Calculated properties

[HSE06 without dispersion (on r2SCAN+rVV10's structures)] tetraarsenic trisulfide (P21/m, No. 11), scheme: MBD, parts: molecules: dispersion-uncorrected HSE06 lattice energy = 0.1 kJ mol⁻¹